[RPBE-D3//r²SCAN+rVV10] AlMe3 adsorbed on amorphous SiO2 with 4.1 Si-CH3 per nm², coverage 0.69 per nm², reacted: split into AlC2H6 (on O) and CH3 (on Si), 1 Al-C bond opened (remark: not checked against measurements; one small patch, and a learned potential made the glass; counts from the monomer, though the vapour can be largely dimers; other products may be lower): energy change on reactive adsorption of the gas-phase molecule (negative if exothermic) = -2.05 eV
[DFT-r2SCAN] interstitial Cl in amorphous InGaZnO4 of low density (5.24 g/cm³), charge -1, as a chloride ion, with Cl bonded to Zn at 2.31 Å, Zn at 2.53 Å (remark: a learned potential made the glass): highest defect-mode frequency in the harmonic, fixed-host approximation = 224 1/cm, net Bader charge of that chlorine atom = -0.67 e
[rev-vdW-DF2] reaction Ru(C6H6)* + O* → Ru(cyclo[CCHCHCHCHCH])* + OH* on Ru(0001): C-H bond length in the transition state (breaking bond) = 1.47 angstrom, transition-state H–O distance for the bond being formed = 1.16 angstrom, magnitude of the imaginary vibrational wavenumber at the saddle point, slab kept rigid = 1105 1/cm, q_ads(TS), net Bader charge = -0.62 e, change in forward activation energy on including zero-point energy = -0.19 eV
[optB88-vdW//r²SCAN+rVV10] amorphous HfO2 surface with an OH density of 6.7 nm⁻², hexafluoroacetylacetone (enol) adsorbed, 1.19 nm² surface unit cell (remark: not checked against measurements; one patch of a glass that a learned potential made): ΔE_ads for the molecularly adsorbed state (negative = stable) = -1.25 eV